{"compound": "gas-phase ion-pair formation e⁻ + HfCpMe → HfMe⁺ + Cp⁻ + e⁻", "method": "PBE0-D3(BJ)//ωB97X-D3(BJ)", "remark": "not checked against measurements", "minimum energy thermochemically required for the reaction at 0 K [eV]": 8.99}
{"compound": "dissociative electron attachment to gas-phase SiOBr2 yielding Br⁻ and SiOBr", "method": "CCSD(T)//ωB97X-D3(BJ)", "remark": "not checked against measurements", "minimum energy thermochemically required for the reaction at 0 K [eV]": 0.25}
{"compound": "electron-induced breakup of a free TeO2F2 molecule into structurally rearranged TeO2F⁺, a neutral fluorine atom and 2 outgoing electrons", "method": "CCSD(T)//ωB97X-D3(BJ)", "remark": "not checked against measurements", "minimum energy thermochemically required for the reaction at 0 K [eV]": 13.59}
{"compound": "gas-phase dissociative ionization e⁻ + AlMe2(CH2SiMe3) → AlMe2 + CH2SiMe3⁺ (rearranged) + 2 e⁻", "method": "PBE0-D3(BJ)//ωB97X-D3(BJ)", "remark": "not checked against measurements", "minimum energy thermochemically required for the reaction at 0 K [eV]": 9.85}
{"compound": "WCl + Br⁺ + 2e⁻ channel in the electron ionization of gas-phase WClBr", "method": "B2GP-PLYP-D3(BJ)//ωB97X-D3(BJ)", "remark": "not checked against measurements; a ground state's spin is unsure", "minimum energy thermochemically required for the reaction at 0 K [eV]": 15.68}
{"compound": "gas-phase dissociative electron attachment e⁻ + IrCp(C2Me2)(CO) → Ir(C2Me2)(CO)⁻ + Cp", "system": "C2Me2: 2-butyne", "method": "PBE0-D3(BJ)//ωB97X-D3(BJ)", "remark": "not checked against measurements", "minimum energy thermochemically required for the reaction at 0 K [eV]": 2.12}
{"compound": "the gas-phase dissociative ionization e⁻ + TiCl4 → TiCl3⁺ + Cl + 2 e⁻", "method": "B2GP-PLYP-D3(BJ)//ωB97X-D3(BJ)", "remark": "not checked against measurements", "minimum energy thermochemically required for the reaction at 0 K [eV]": 12.77}
{"compound": "the gas-phase ion-pair formation e⁻ + SeH(iPr) → Se(iPr)⁺ + H⁻ + e⁻", "method": "r²SCAN-D4//ωB97X-D3(BJ)", "remark": "not checked against measurements", "minimum energy thermochemically required for the reaction at 0 K [eV]": 10.96}
{"compound": "gas-phase dissociative ionization e⁻ + W(NtBu)(NMe2) → W(NMe2)⁺ + NtBu + 2 e⁻", "method": "ωB97M-V//ωB97X-D3(BJ)", "remark": "not checked against measurements; a ground state's spin is unsure", "minimum energy thermochemically required for the reaction at 0 K [eV]": 11.67}
{"compound": "H-atom loss on electron ionization of gaseous GeHF2 (products: GeF2⁺ + H + 2 e⁻)", "method": "PBE0-D3(BJ)//ωB97X-D3(BJ)", "remark": "not checked against measurements", "minimum energy thermochemically required for the reaction at 0 K [eV]": 12.46}
{"compound": "gas-phase dissociative ionization e⁻ + Hf(NMe2)2(OH) → Hf(NMe2)(OH) + NMe2⁺ + 2 e⁻", "method": "ωB97M-V//ωB97X-D3(BJ)", "remark": "not checked against measurements; a ground state's spin is unsure; the ion is taken intact, though it has a lower isomer", "minimum energy thermochemically required for the reaction at 0 K [eV]": 12.45}
{"compound": "gas-phase dissociative ionization e⁻ + TiEtCl3 → TiCl3⁺ + C2H5 + 2 e⁻", "method": "ωB97M-V//ωB97X-D3(BJ)", "remark": "not checked against measurements", "minimum energy thermochemically required for the reaction at 0 K [eV]": 11.16}
{"compound": "electron ionization of gaseous ZrF3(NH2) with neutral loss of ZrF3 to leave NH2⁺ and 2 free electrons", "method": "ωB97M-V//ωB97X-D3(BJ)", "remark": "not checked against measurements", "minimum energy thermochemically required for the reaction at 0 K [eV]": 15.47}
{"compound": "the gas-phase dissociative ionization e⁻ + GeCl3(NSi2H6) → GeCl3 + NSi2H6⁺ (rearranged) + 2 e⁻", "method": "r²SCAN-D4//ωB97X-D3(BJ)", "remark": "not checked against measurements", "minimum energy thermochemically required for the reaction at 0 K [eV]": 9.51}
{"compound": "gas-phase ion-pair formation e⁻ + MgEtCl → MgCl⁻ + C2H5⁺ + e⁻", "method": "CCSD(T)//ωB97X-D3(BJ)", "remark": "not checked against measurements", "minimum energy thermochemically required for the reaction at 0 K [eV]": 8.95}
{"compound": "gas-phase dissociative ionization e⁻ + Ir(acac)(CO)2 → Ir(CO)2 + acac⁺ (rearranged) + 2 e⁻", "system": "acac: acetylacetonato", "method": "ωB97M-V//ωB97X-D3(BJ)", "remark": "not checked against measurements", "minimum energy thermochemically required for the reaction at 0 K [eV]": 12.64}
{"compound": "gas-phase dissociative ionization e⁻ + Al(acac) → Al + acac⁺ (rearranged) + 2 e⁻", "system": "acac: acetylacetonato", "method": "PBE0-D3(BJ)//ωB97X-D3(BJ)", "remark": "not checked against measurements", "minimum energy thermochemically required for the reaction at 0 K [eV]": 13.42}
{"compound": "gas-phase dissociative ionization e⁻ + NbMe4 → NbMe3 + CH3⁺ + 2 e⁻", "method": "B2GP-PLYP-D3(BJ)//ωB97X-D3(BJ)", "remark": "not checked against measurements", "minimum energy thermochemically required for the reaction at 0 K [eV]": 12.66}
{"compound": "gas-phase dissociative ionization e⁻ + Ti(OMe)4 → Ti(OMe)3⁺ + OCH3 + 2 e⁻", "method": "B2GP-PLYP-D3(BJ)//ωB97X-D3(BJ)", "remark": "not checked against measurements", "minimum energy thermochemically required for the reaction at 0 K [eV]": 10.55}
{"compound": "gas-phase ion-pair formation e⁻ + GeMe3(NCO) → GeMe2(NCO)⁺ + CH3⁻ + e⁻", "method": "ωB97M-V//ωB97X-D3(BJ)", "remark": "not checked against measurements", "minimum energy thermochemically required for the reaction at 0 K [eV]": 10.16}
{"compound": "gas-phase dissociative electron attachment e⁻ + TiCl3(StBu) → TiCl3 + StBu⁻", "method": "B2GP-PLYP-D3(BJ)//ωB97X-D3(BJ)", "remark": "not checked against measurements", "minimum energy thermochemically required for the reaction at 0 K [eV]": 1.09}
{"compound": "gas-phase dissociative ionization e⁻ + ScCl2(OMe) → ScCl(OMe) + Cl⁺ + 2 e⁻", "method": "r²SCAN-D4//ωB97X-D3(BJ)", "remark": "not checked against measurements", "minimum energy thermochemically required for the reaction at 0 K [eV]": 18.32}
{"compound": "electron-attachment-induced fragmentation of vapor-phase CFBr3 into CFBr2⁻ and neutral Br", "method": "ωB97M-V//ωB97X-D3(BJ)", "remark": "not checked against measurements", "minimum energy thermochemically required for the reaction at 0 K [eV]": 0.14}
{"compound": "dissociative electron ionisation of isolated Mn(CO) (products: Mn, CO⁺, 2 e⁻)", "method": "B2GP-PLYP-D3(BJ)//ωB97X-D3(BJ)", "remark": "not checked against measurements", "minimum energy thermochemically required for the reaction at 0 K [eV]": 14.03}
{"compound": "gas-phase dissociative electron attachment e⁻ + SiF3(NEtMe) → SiF2(NEtMe)⁻ + F", "method": "r²SCAN-D4//ωB97X-D3(BJ)", "remark": "not checked against measurements", "minimum energy thermochemically required for the reaction at 0 K [eV]": 5.24}
{"compound": "gas-phase dissociative electron attachment e⁻ + SeMe(NCO) → SeMe⁻ + NCO", "method": "PBE0-D3(BJ)//ωB97X-D3(BJ)", "remark": "not checked against measurements", "minimum energy thermochemically required for the reaction at 0 K [eV]": 0.99}
{"compound": "MoOCl + O⁺ + 2e⁻ channel in the electron ionization of gas-phase MoO2Cl", "method": "B2GP-PLYP-D3(BJ)//ωB97X-D3(BJ)", "remark": "not checked against measurements", "minimum energy thermochemically required for the reaction at 0 K [eV]": 20.13}
{"compound": "the gas-phase dissociative ionization e⁻ + CHBr3 → CHBr2⁺ + Br + 2 e⁻", "method": "B2GP-PLYP-D3(BJ)//ωB97X-D3(BJ)", "remark": "this method's mean absolute error is over its lab check's limit", "minimum energy thermochemically required for the reaction at 0 K [eV]": 10.53}
{"compound": "the gas-phase dissociative electron attachment e⁻ + Al(CH2Ph)Cl2 → Al(CH2Ph)Cl⁻ + Cl", "method": "ωB97M-V//ωB97X-D3(BJ)", "remark": "not checked against measurements", "minimum energy thermochemically required for the reaction at 0 K [eV]": 3.23}
{"compound": "S-atom loss on electron ionization of gaseous SiS2 (products: SiS⁺ + S + 2 e⁻)", "method": "B2GP-PLYP-D3(BJ)//ωB97X-D3(BJ)", "remark": "not checked against measurements", "minimum energy thermochemically required for the reaction at 0 K [eV]": 13.69}
{"compound": "the gas-phase ion-pair formation e⁻ + SiCl3(acac) → SiCl2(acac)⁺ + Cl⁻ + e⁻", "system": "acac: acetylacetonato", "method": "r²SCAN-D4//ωB97X-D3(BJ)", "remark": "not checked against measurements", "minimum energy thermochemically required for the reaction at 0 K [eV]": 5.36}
{"compound": "the gas-phase dissociative electron attachment e⁻ + MoSF4 → MoSF3 + F⁻", "method": "r²SCAN-D4//ωB97X-D3(BJ)", "remark": "not checked against measurements", "minimum energy thermochemically required for the reaction at 0 K [eV]": 1.45}